First-principles data

Formula & System & Method & Remark & Result \\
\hline
bare monoclinic HfO2(-111) & ligand transfer O* + GeF4 → O-GeF3* + F*, which hands F to a top Hf atom (originally bonded to 6 O), 1.31 nm² cell & RPBE//r2SCAN+rVV10 & not checked against measurements; a higher saddle may lie on the way; the saddle covers only a later part of the step; the saddle covers only part of the step & activation energy of the reverse reaction -0.02 eV \\
a Si dangling bond (backed by two Si and one Ge) near the interface of SiO2 on Si0.5Ge0.5(001) strained to Si & 0.8 Å into the Si0.5Ge0.5 from interface 2, total charge +1, reaction: Si-H + H in a bond of the channel → bare Si + H2 & HISS & one path at one site in one model; the H2 is bound to the site; the same calculation in HSE06 missed its lab check & reverse reaction barrier 0.40 eV \\
C dangling bond (three Si back bonds) near the interface of SiO₂ with the polar faces of 4H-SiC & 0.8 Å into the 4H-SiC from interface 2, the C face, (000-1), of 4H-SiC against SiO2, total charge 0, reaction: C-H → bare C + H on a nearby anion & HSE06 hybrid DFT & one path at one site in one model; the products have a lower arrangement; this method missed its lab check & reverse reaction barrier 0.16 eV; energy change of the reaction (products minus reactants) 2.46 eV \\
monoclinic ZrO₂(1̄11) with a hydroxylated surface: terminal OH 2.3 nm⁻², bridging OH 2.3 nm⁻², H₂O 2.3 nm⁻² & reaction O-H* + Hf(NEtMe)4 → O-Hf(NEtMe)3* + HNEtMe (first ligand exchange), 1.33 nm² supercell & HSE06-D3(BJ)//r2SCAN+rVV10 & r2SCAN+rVV10 missed its lab check on barriers; a higher saddle may lie on the way; the saddle covers only a later part of the step; the saddle covers only part of the step & reverse activation energy from the adsorbed products 0.66 eV \\
Si(110) with a monolayer of F (one on each outermost Si atom) & etch step (*Si)(*SiF)SiF2 + F2(g) → (*Si)SiF3 + *SiF2 (F2 breaking the Si-Si chain bond; once the site has reacted with 1 F2), cell area 1.25 nm² & rev-vdW-DF2//r2SCAN+rVV10 & r2SCAN+rVV10 missed its lab check on barriers; a ligand bridges two atoms, which the equation doesn't show; a lower path may exist; for an etchant aimed at that atom, though a free one may go elsewhere; the molecule's second half may instead land elsewhere or escape & reverse barrier height 6.58 eV \\
hydroxylated α-Al2O3(0001), with 5.1 terminal OH and 5.1 bridging OH per nm² & etch step *Al + *OH + HCl(g) → *Al-Cl + H2O(g) (HCl turning OH into H2O), 1.37 nm² cell & HSE06-D3(BJ)//r2SCAN+rVV10 & not checked against measurements; a barrierless path may exist; a higher saddle may lie on the way; the saddle covers only a later part of the step; the saddle covers only part of the step & reverse activation energy relative to the adsorbed products 0.43 eV \\
V_O near the GeO₂/Ge(001) interface & 1.9 Å into the amorphous GeO2 from interface 1, total charge +1, reaction: Ge-H-Ge → Ge-Ge + H on a nearby anion & r2SCAN meta-GGA & one path at one site in one model; the products have a lower arrangement; not checked against measurements & reverse reaction barrier 2.34 eV; energy change of the reaction (products minus reactants) -0.76 eV \\
unsaturated bond on a Si atom bonded to three other Si atoms, close to the interface of SiO₂ on Si(001), model 3 & 0.8 Å into the Si from interface 2, total charge 0, reaction: Si• + HF → Si-F + H & HISS & one path at one site in one model; the released atom ends up bonded, not free; the products have a lower arrangement; not checked against measurements & reverse reaction barrier 1.56 eV; energy change of the reaction (products minus reactants) -0.29 eV \\
β-Si3N4(0001) with 6.0 OH and 6.0 NH per nm² & etch step (*N)2(*NH)Si(OH) + HF(g) + NH3(g) → (*N)2SiF(OH)···*NH2 + NH3(g) (HF adding across the Si-N back bond (to *NH), with NH3 as the proton's relay), 1.50 nm² cell & HSE06-D3(BJ)//r2SCAN+rVV10 with a CCSD(T) cluster correction & r2SCAN+rVV10 missed its lab check on barriers; a higher saddle may lie on the way; a lower path may exist; the saddle covers only a later part of the step; the saddle covers only part of the step; the surface is metastable, as it has a lower form & reverse barrier from an intermediate 0.93 eV \\
hydrogen-covered Si₀.₇₅Ge₀.₂₅ (001) surface with 2×1 periodicity, apart from the reaction site & reaction Ge2H6(g) → GeH3* + GeH3* (dissociative adsorption) at the two atoms of one dimer (bare Si and bare Si), 2.41 nm² supercell & r2SCAN+rVV10 & this method missed its lab check on barriers; a lower path may exist; a structure isn't fully relaxed; one random arrangement of the alloy; other bonds change too; the product isn't quite the equation's & activation energy of the reverse reaction 1.66 eV \\
pristine GaSb(110) & etch step *Ga + *SbH2 + HCl(g) → *Ga-Cl + SbH3(g) (HCl turning SbH2 into SbH3; once the site has reacted with 2 HCl), cell area 1.58 nm² & HSE06-D3(BJ)//r2SCAN+rVV10 & not checked against measurements; a higher saddle may lie on the way; the saddle covers only a later part of the step; the saddle covers only part of the step & reverse activation energy relative to the adsorbed products 0.17 eV \\
H-covered (0001̄) surface of InN & reaction H* + H* → H2(g) (recombinative desorption) at two neighbouring top atoms (N-H and N-H), three-quarters of the surface atoms H-terminated, A = 1.30 nm² per cell & r2SCAN+rVV10 & this method missed its lab check on barriers; a spin crossing wasn't calculated; its electronic state is in doubt & reverse activation energy from the adsorbed products 0.19 eV \\
bare GaP(110) & etch step *GaF2 + F2(g) → *GaF2-F + F (on 1 P), where F is shared with Ga (F2 splitting its F-F bond; once the site has reacted with 2 F2), 1.25 nm² cell & RPBE//r2SCAN+rVV10 & not checked against measurements; a barrierless path may exist; a higher saddle may lie on the way; a lower path may exist; a surface atom is also pulled from its site; the molecule first splits at other atoms; the saddle covers only a later part of the step; the saddle covers only part of the step & reverse barrier height 0.15 eV \\
an O vacancy near the interface of SiO2 on the polar faces of GaN & 6.1 Å into the amorphous SiO2 from interface 1, the Ga face, (0001), of GaN against SiO2, total charge 0, reaction: Si-Si + a free H atom → Si• + H-Si, or a bridge of H & r2SCAN+rVV10 & one path at one site in one model; a doubtful saddle; no saddle lies above both ends; not checked against measurements & reverse reaction barrier 1.91 eV \\
hydroxylated rutile SnO₂(110) with 4.7 on-top OH and 4.7 bridging OH per square nanometre & reaction O-In(acac)2* + H2O → O-In(OH)(acac)* + Hacac (co-reactant's ligand exchange; following O-H* + In(acac)3 → O-In(acac)2* + Hacac; the grafted In is bonded to one O and one OH of the surface), 1.29 nm² supercell & rev-vdW-DF2//r2SCAN+rVV10 & r2SCAN+rVV10 missed its lab check on barriers; a higher saddle may lie on the way; other bonds change too; sensitive to the slab's thickness & reverse activation energy from the adsorbed products 0.54 eV; overall reaction barrier, maximum energy rise from any state to a subsequent state, including product desorption 1.15 eV \\
hydroxylated α-cristobalite SiO₂(101) (single silanols, 4.9 OH/nm²) & reaction O-SiH2(NHtBu)* + MeOH → O-SiH2(OMe)* + tBuNH2 (co-reactant's ligand exchange; following O-H* + SiH2(NHtBu)2 → O-SiH2(NHtBu)* + tBuNH2; the grafted Si is bonded to one O of the surface), cell area 1.63 nm² & HSE06-D3(BJ)//r2SCAN+rVV10 with a CCSD(T) cluster correction & r2SCAN+rVV10 missed its lab check on barriers; a higher saddle may lie on the way; the by-product is still bonded; the saddle covers only part of the step & reverse activation energy relative to the adsorbed products 0.22 eV \\